{"formula": "Ru (0001), bare", "case": "reaction Ru(tmm)(CO)3 → C7H5O3Ru* + H* (by C-H scission; Ru(tmm)(CO)3 = tricarbonyl(trimethylenemethane)ruthenium) at a full inhibitor layer of CF3COOH (bound by CF3COOH → C2O2F3* + ½ H2; 6.3 per nm²), less one molecule per cell,, 1.57 nm² cell", "xc": "r2SCAN+rVV10", "remark": "the inhibitors move aside, over an unknown barrier", "C–H distance between the reacting atoms in the transition state [Å]": 1.66, "H–Ru distance between the reacting atoms in the transition state [Å]": 2.80, "C–Ru distance between the reacting atoms in the transition state [Å]": 3.36}